| Compound | Theory | Remark | Segregation energy from its most stable site in bulk Ru (negative if bound) [eV] |
|---|---|---|---|
| Cu diffusion along the Σ7 (0001) twist grain boundary in hcp Ru | r²SCAN | this method missed its lab check | -0.58 |